Simulation summary

transition-state theory on rev-vdW-DF2//r2SCAN+rVV10 gives tricarbonyl(trimethylenemethane)ruthenium adsorbed on a full inhibitor layer of methanethiol (bound by MeSH → CH3S* + ½ H2; 6.1 per nm²), less one molecule per cell, on bare Cu(111) (1.48 nm² cell) (remark: not checked against measurements; with estimated vibrations) an activation energy for molecular desorption from the Arrhenius equation at 250 °C of 0.59 eV, a log10 of the rate constant for non-dissociative desorption in s⁻¹ at 150 °C of 10.4, a log10 of the rate constant for non-dissociative desorption in s⁻¹ at 250 °C of 11.8 and a log10 of the rate constant for non-dissociative desorption in s⁻¹ at 350 °C of 12.7.
transition-state theory on optB88-vdW//r2SCAN+rVV10 predicts that tetrakis(dimethylamido)hafnium adsorbed on a full inhibitor layer of methanethiol (bound by MeSH → CH3S* + ½ H2; 8.1 per nm²), less one molecule per cell, on bare W(110) (1.48 nm² cell) (remark: not checked against measurements; the reference layer relaxed to a lower form; with estimated vibrations) has an activation energy for molecular desorption from the Arrhenius equation at 250 °C of 0.86 eV, a log10 of the rate constant for non-dissociative desorption in s⁻¹ at 150 °C of 8.8, a log10 of the rate constant for non-dissociative desorption in s⁻¹ at 250 °C of 10.8 and a log10 of the rate constant for non-dissociative desorption in s⁻¹ at 350 °C of 12.1.
transition-state theory on optB88-vdW//r2SCAN+rVV10 gives tricarbonyl(trimethylenemethane)ruthenium adsorbed on a full inhibitor layer of acetylacetone (enol) (bound by Hacac → C5H7O2* + H*; 2.6 per nm²) on bare C54-TiSi2(001) (1.57 nm² cell) (remark: not checked against measurements; the slab has a lower form; with estimated vibrations) an activation energy for molecular desorption from the Arrhenius equation at 250 °C of 0.64 eV, a log10 of the rate constant for non-dissociative desorption in s⁻¹ at 150 °C of 9.9, a log10 of the rate constant for non-dissociative desorption in s⁻¹ at 250 °C of 11.4 and a log10 of the rate constant for non-dissociative desorption in s⁻¹ at 350 °C of 12.4.
transition-state theory on optB88-vdW//r2SCAN+rVV10 predicts that MoF6 adsorbed on a full inhibitor layer of (dimethylamino)trimethylsilane (bound by SiMe3(NMe2) + H* → SiC3H9* + C2H7N; 2.7 per nm²) on amorphous Al<sub>2</sub>O<sub>3</sub> with 7.2×10¹⁴ OH/cm² (1.11 nm² cell) (remark: not checked against measurements; one patch of a glass that a learned potential made; the slab has a lower form; with estimated vibrations) has an activation energy for molecular desorption from the Arrhenius equation at 400 °C of 0.49 eV, a log10 of the rate constant for non-dissociative desorption in s⁻¹ at 250 °C of 10.6, a log10 of the rate constant for non-dissociative desorption in s⁻¹ at 400 °C of 11.7 and a log10 of the rate constant for non-dissociative desorption in s⁻¹ at 550 °C of 12.3.